{"compound": "Cu3Ni3Sn2", "space_group": "Fmmm", "method": "vdW-DF2", "remark": "doubtful: the cell and its end members may not have kept one structure", "formation energy referenced to the Pm-3m phases of Ni3Sn and Cu3Sn [meV per atom]": 9.188}
{"compound": "tetragonal CuNi2Sn", "space_group": "P4/mmm", "method": "PET-OMat-S (machine-learned potential)", "remark": "doubtful: the cell and its end members may not have kept one structure", "formation energy referenced to the Pm-3m phases of Ni3Sn and Cu3Sn [meV per atom]": -14.73}
{"compound": "Cu5NiSn2", "space_group": "I4/mmm", "method": "vdW-DF-cx", "remark": "doubtful: it includes the strain energy of another functional's geometry", "formation energy referenced to the Pm-3m phases of Ni3Sn and Cu3Sn [meV per atom]": -0.391}